Calculated properties

Calculations on the 193Ir Mössbauer spectrum of Ni2RhIr2 (P-3m1) with r2SCAN yield an Ir Mössbauer isomer shift with respect to iridium metal of 0.62 mm/s.